Calculated properties

| Compound | Space group | System | observed | Theory | Remark | Result |
|---|---|---|---|---|---|---|
| orthorhombic InGaTe2 | Pnma, No. 62 | (001) surface plane | - | r2SCAN+rVV10 | - | semi-local DFT ionization potential (IP) 4.73 eV; depth of the conduction band minimum below the vacuum level in semilocal DFT 3.95 eV |
| hexagonal Pd2Bi | P63/mmc, No. 194 | (10-10) surface plane | - | r2SCAN+rVV10 | perhaps lowered by a distortion | surface energy per unit area 0.9 J m⁻² |
| CuZn2NiS4 | I-42m | neutral Cu vacancy | - | DFT (r2SCAN) | - | total magnetic moment change ΔM upon vacancy formation 0.00 μB |
| Rb2Ra2Mn3TeO12 | P-3m1 | - | - | r2SCAN+U | - | enthalpy of formation -2.1 eV atom⁻¹ |
| La2FeGaO6 | P21/c | - | - | hybrid DFT (HSE06) | - | maximum magnetic moment on an individual atom 4.02 μB; magnetic polarization J 0.00 T; E(lowest non-FM order) − E(FM) -16 meV per magnetic atom |
| cubic Mg3ZnO4 | Pm-3m, No. 221 | - | - | hybrid DFT (HSE06) | - | computed minimum vertical gap between the valence and conduction bands 5.29 eV |
| MnNbO5 | P4/n | - | - | r2SCAN+rVV10 | - | enthalpy of formation -2.2 eV atom⁻¹ |
| Li2BiTaO6 | Pc | (010) surface | - | band alignment in G0W0 (on r2SCAN's bands) | a learned potential puts a cut that couldn't be used 0.26 J/m² lower | G₀W₀ ionisation potential (IP) 8.82 eV; electron affinity χ of the lowest-energy surface from G_0W_0 5.96 eV |
| triclinic La2MnHfW6O24 | P1, No. 1 | - | - | hybrid DFT (HSE06) | - | computed minimum vertical gap between the valence and conduction bands 4.53 eV |
| monoclinic Sr2BiAlO6 | P21/c, No. 14 | - | - | r2SCAN+rVV10 | - | enthalpy of formation -2.6 eV atom⁻¹ |
| orthorhombic Ba3AuO4 | Cmmm, No. 65 | (221) surface plane | - | r2SCAN+rVV10 | - | surface energy per unit area 0.7 J m⁻² |
| orthorhombic Ca8Cr7VO32 | I222, No. 23 | - | - | r2SCAN+U | - | mass density 3.15 g/cm3; energy above the convex hull of competing phases 28 meV atom⁻¹ |
| tetragonal CdBeTe2 | P-4m2, No. 115 | - | - | r2SCAN+rVV10 | - | mass density 5.57 g/cm3; cohesive energy Ec 2.99 eV atom⁻¹ |
| orthorhombic ZnBeGe2N4 | Pmn21, No. 31 | - | - | a calculation of effective masses (r2SCAN on HSE06's structure, without spin-orbit coupling) | - | energy separation between the VBM and the opposite-spin valence band edge 0.00 eV |
| Sr2SnO4 | P42/ncm | - | - | DFT (r2SCAN) | - | net magnetic moment μ 0.0 μB per atom |
| monoclinic Ag3Au5In | C2/m, No. 12 | - | - | DFT (r2SCAN) | - | modulus of rigidity 23 GPa; Young's modulus E 66 GPa |
| cubic Ca3PI3 | I4132, No. 214 | - | - | DFT (r2SCAN) | - | bulk modulus B 24 GPa |
| BaCaSi | P-62m | - | - | r2SCAN+rVV10 | - | modulus of rigidity 22 GPa; Young's modulus E 55 GPa |
| tetragonal Nb5Ge3 | - | - | density 8.55 g/cm³ (W5Si3 type, X-ray density) | DFT (r2SCAN) | - | mass density 8.43 g/cm3; energy above the convex hull of competing phases -39 meV atom⁻¹; cohesive energy Ec 6.01 eV atom⁻¹; D(EF) 0.41 per eV per atom |
| hexagonal Mg5Ti3O8 | P-6m2, No. 187 | - | - | DFT (r2SCAN) | - | enthalpy of formation -2.8 eV atom⁻¹ |
| Y23ScFeSi7 | P1 | - | - | DFT (r2SCAN) | - | computed bandgap energy 0.0 eV |
| orthorhombic Rb4W4O13 | Cmcm, No. 63 | - | - | DFT (r2SCAN) | - | modulus of rigidity 55 GPa; Young's modulus E 142 GPa |
| hexagonal Cu2Ta3S6 | P63/mmc, No. 194 | - | - | DFT (r2SCAN) | - | mass density 7.52 g/cm3; energy above the convex hull of competing phases -15 meV atom⁻¹; cohesive energy Ec 5.53 eV atom⁻¹; D(EF) 0.26 per eV per atom |
| orthorhombic NiPbGe | Cmcm, No. 63 | (010) surface plane, spin polarization neglected | - | DFT (r2SCAN) | - | surface energy per unit area 0.3 J m⁻² |